Calculated properties

crystal	system	theory	remark	¹⁴N NQCC [MHz]	spin density integrated over the atom's Voronoi cell [electrons]
aluminium nitride	defect pair of Al-site Ge and Al-site Ge, charge -1, spin 1/2, about Cs symmetry, nucleus: N with 3 Al at 1.87 to 1.91 Å and 1 Ge at 2.01 Å, 2.01 Å from the atom with the most spin, mean of 2 alike	r2SCAN on HSE06 geometries	this charge is never the stable one	1.40	0.115